Computed values

Q: What does r²SCAN give for stillwellite-type BaBAsO₅?
A: The magnetization M is 0.00 μB/atom.

Q: What does HSE give for As1 Ir1 S1 (Pmn2₁, #31)?
A: The calculated electronic band gap is 1.73 eV.

Task: estimate the r²SCAN result for Al5 N9 Sb6 Ti18 (Cm, #8) (remark: the magnetic order is undecided).
Answer: magnetization M 0.02 μB/atom

Task: estimate the HSE06+D3 result for As1 In3 Se6 (P1̄, #2).
Answer: magnetization M 0.00 μB/atom